- Au4LiPd2 in Immm: HSE06 V/N 16.2 Å³ per atom
- Y3Pd12In in P4/mmm, Ta-on-Y substitution (TaY) (site 2 of 2), 1-in-6 replacement: r2SCAN substitution energy 1.12 eV
- PtNi4(110) surface in I4/m, 4.0 Å thin film: r2SCAN electron work function 4.28 eV
- LaRhGe(110) surface in C2/m, 8.2 Å thin film: r2SCAN average distance from each atom to its closest neighbor 2.499 Å, separation of the film's two opposite outermost atomic planes 7.232 Å, minimum nearest-neighbour distance 2.436 Å
- Sc2MoGa5 in I4mm, Mg-on-Sc substitution (MgSc), 1-in-8 replacement: HSEsol DOS near E_F (about ±0.4 eV) 0.298 states/eV per atom
- dibarium silicide(001) surface in Pnma, 5.0 Å thin film: vdW-DF3-opt1 specific surface energy 0.44 J/m^2
- SrAg2SnS4 in I222: HSE06 formation energy per atom -0.82 eV/atom
- LiPd2 in Fd-3m, neutral missing Li atom (VLi), supercell of 24 atoms, under lithium-rich conditions: r2SCAN (remark: doubtful) energy of formation 2.52 eV